## Ti₃GeO₈ (space group No. 10)
PBE results
bulk modulus: 206 GPa